{"formula": "a shorted capacitor of polar (Pca21) Hf0.5Zr0.5O2 (111) between Rh(111) electrodes", "case": "6 cation planes thick, ordered alloy, fcc Rh strained to fit the film, abrupt single-domain model, polarization counted from cubic fluorite, with 1/2 O removed and 1/2 N added for each outermost cation at its top interface, polarized toward the top interface", "xc": "RPBE on r²SCAN+rVV10 geometries", "remark": "not checked against measurements; includes any change in the interface's reconstruction", "energy change from the stoichiometric interface (relative to O2 and N2 at 0 K, uncorrected) [eV per O replaced]": 2.43}